DFT results

formula & space group & method & λ at the reflectance dip [nm] & reflectivity at the dip [%] \\
\hline
monoclinic In5Ni2Y4 & P2/m, No. 10 & r²SCAN & 410 & 47 \\
rhombohedral La8P3OS4 & R-3m, No. 166 & r2SCAN+rVV10 & 650 & 5 \\
Ti2Cu4Zn3 & P-3m1 & r²SCAN & 420 & 39 \\
TiRh3Zn2 & Cmmm & r²SCAN & 550 & 49 \\